Relaxed structures from a DFT study of the gas-phase protolysis HfI4 + HN(CH3)2 → Hf(N(CH3)2)I3 + HI

They can include metastable forms and fragments. Learned potentials proposed many of the starting structures.

The reactants' complex (2 C, 7 H, 1 Hf, 4 I and 1 N atoms, singlet), relaxed in ωB97X-D3(BJ):
15
pbc="F F F"
Hf 1.045 0.736 1.453
I 2.872 1.6 3.208
I 2.863 -0.147 -0.332
I -0.263 -0.874 3.159
I -0.238 3.074 1.165
C -0.536 -1.56 -0.408
H 0.4 -1.837 -0.909
H -1.387 -1.853 -1.045
H -0.598 -2.088 0.55
N -0.537 -0.096 -0.183
H -1.404 0.138 0.3
C -0.557 0.598 -1.492
H -1.402 0.244 -2.104
H 0.383 0.384 -2.017
H -0.642 1.681 -1.343
